Calculated properties

In2 O8 Sn1 Te1 [#65] | r²SCAN | u$_{rms}$(In) along a at 298 K 0.067 Å | RMS atomic displacement (In, b axis, 298 K) 0.069 Å | rms thermal displacement of In atoms parallel to c at 298 K 0.053 Å | u$_{rms}$(Sn) along a at 298 K 0.055 Å | RMS atomic displacement (Sn, b axis, 298 K) 0.076 Å | rms thermal displacement of Sn atoms parallel to c at 298 K 0.053 Å
Nb4 Si5 V2 [#72] | r²SCAN | u$_{rms}$(Si) along a at 298 K 0.061 Å | RMS atomic displacement (Si, b axis, 298 K) 0.061 Å | rms thermal displacement of Si atoms parallel to c at 298 K 0.072 Å
Li3BS3 [Pnma] | r²SCAN | u$_{rms}$(Li) along a at 298 K 0.155 Å | RMS atomic displacement (Li, b axis, 298 K) 0.168 Å | rms thermal displacement of Li atoms parallel to c at 298 K 0.167 Å | u$_{rms}$(B) along a at 298 K 0.119 Å | RMS atomic displacement (B, b axis, 298 K) 0.117 Å | rms thermal displacement of B atoms parallel to c at 298 K 0.118 Å
aluminum selenide [#9] | r2SCAN+rVV10 | u$_{rms}$(Al) along a at 298 K 0.103 Å | RMS atomic displacement (Al, b axis, 298 K) 0.103 Å | rms thermal displacement of Al atoms parallel to c at 298 K 0.100 Å | u$_{rms}$(Se) along a at 298 K 0.103 Å | RMS atomic displacement (Se, b axis, 298 K) 0.104 Å | rms thermal displacement of Se atoms parallel to c at 298 K 0.108 Å
Bi2 I1 La1 O4 [#123] | r²SCAN | rms thermal displacement of I atoms parallel to c at 298 K 0.132 Å | I RMS displacement ⊥ c at 298 K 0.118 Å
Al1 Sb1 Te1 Zn1 [#160] | r2SCAN+rVV10 | rms thermal displacement of Te atoms parallel to c at 298 K 0.099 Å | Te RMS displacement ⊥ c at 298 K 0.105 Å
MgCrO4 [C2/m] | r²SCAN | u$_{rms}$(O) along a at 298 K 0.125 Å | RMS atomic displacement (O, b axis, 298 K) 0.134 Å | rms thermal displacement of O atoms parallel to c at 298 K 0.108 Å
O7 Sb1 Sc1 Y2 [#74] | r²SCAN | u$_{rms}$(Y) along a at 298 K 0.079 Å | RMS atomic displacement (Y, b axis, 298 K) 0.076 Å | rms thermal displacement of Y atoms parallel to c at 298 K 0.079 Å | u$_{rms}$(Sc) along a at 298 K 0.064 Å | RMS atomic displacement (Sc, b axis, 298 K) 0.061 Å | rms thermal displacement of Sc atoms parallel to c at 298 K 0.061 Å
Fe1 Ga1 La3 S7 [#173] | r²SCAN | rms thermal displacement of S atoms parallel to c at 298 K 0.100 Å | S RMS displacement ⊥ c at 298 K 0.098 Å
B1 Rb3 S3 [#14] | r2SCAN+rVV10 | u$_{rms}$(Rb) along a at 298 K 0.190 Å | RMS atomic displacement (Rb, b axis, 298 K) 0.159 Å | rms thermal displacement of Rb atoms parallel to c at 298 K 0.159 Å | u$_{rms}$(B) along a at 298 K 0.153 Å | RMS atomic displacement (B, b axis, 298 K) 0.128 Å | rms thermal displacement of B atoms parallel to c at 298 K 0.124 Å
Br6 Ca2 Sn1 [#162] | r2SCAN+rVV10 | rms thermal displacement of Ca atoms parallel to c at 298 K 0.198 Å | Ca RMS displacement ⊥ c at 298 K 0.132 Å | rms thermal displacement of Sn atoms parallel to c at 298 K 0.266 Å | Sn RMS displacement ⊥ c at 298 K 0.133 Å | rms thermal displacement of Br atoms parallel to c at 298 K 0.175 Å | Br RMS displacement ⊥ c at 298 K 0.177 Å
Cr2 Li2 N8 O1 Sr6 [#2] | r²SCAN | u$_{rms}$(Li) along a at 298 K 0.105 Å | RMS atomic displacement (Li, b axis, 298 K) 0.100 Å | rms thermal displacement of Li atoms parallel to c at 298 K 0.100 Å | u$_{rms}$(Sr) along a at 298 K 0.089 Å | RMS atomic displacement (Sr, b axis, 298 K) 0.086 Å | rms thermal displacement of Sr atoms parallel to c at 298 K 0.096 Å
Sc2Se3 [C2/c] | r²SCAN | u$_{rms}$(Sc) along a at 298 K 0.096 Å | RMS atomic displacement (Sc, b axis, 298 K) 0.091 Å | rms thermal displacement of Sc atoms parallel to c at 298 K 0.091 Å | u$_{rms}$(Se) along a at 298 K 0.092 Å | RMS atomic displacement (Se, b axis, 298 K) 0.096 Å | rms thermal displacement of Se atoms parallel to c at 298 K 0.090 Å
Ba1 Mg2 Se3 [#71] | r2SCAN+rVV10 | u$_{rms}$(Se) along a at 298 K 0.115 Å | RMS atomic displacement (Se, b axis, 298 K) 0.096 Å | rms thermal displacement of Se atoms parallel to c at 298 K 0.097 Å
Al1 C2 Mo2 Ti1 [#194] | r²SCAN | rms thermal displacement of C atoms parallel to c at 298 K 0.060 Å | C RMS displacement ⊥ c at 298 K 0.057 Å
N5 Nb1 Sr5 [#57] | r²SCAN | u$_{rms}$(Sr) along a at 298 K 0.087 Å | RMS atomic displacement (Sr, b axis, 298 K) 0.091 Å | rms thermal displacement of Sr atoms parallel to c at 298 K 0.089 Å | u$_{rms}$(Nb) along a at 298 K 0.070 Å | RMS atomic displacement (Nb, b axis, 298 K) 0.066 Å | rms thermal displacement of Nb atoms parallel to c at 298 K 0.067 Å